DFT results

* Si(001)–SiO₂ interface model 3, regular Si-Si bond with added F (charge -1; 0.4 Å into the Si from the interface; nearest its centre are Si at 0.7 Å, O at 1.1 Å and O at 1.9 Å) in a stack: PBEsol on HSE06 geometries (remark: atoms' shifts narrowly missed their lab check; one small model of the interface; the passivant doesn't stay bonded at the defect; the named bond stays whole, and another breaks) defect-induced Si 2p XPS binding energy shift in the initial-state approximation for the one atom of the higher-valued of 2 types located 4.4 Å from the center of the defect -0.18 eV, defect-induced initial-state Si 2p core-level shift for one atom 4.5 Å from the defect center -0.26 eV, defect-induced initial-state O 1s core-level shift for one atom 5.2 Å from the defect center -0.58 eV, defect-induced initial-state O 1s core-level shift for one atom 5.3 Å from the defect center -0.17 eV, defect-induced initial-state O 1s core-level shift for one atom 5.4 Å from the defect center -0.65 eV, defect-induced initial-state Si 2p core-level shift for one atom 6.0 Å from the defect center -0.27 eV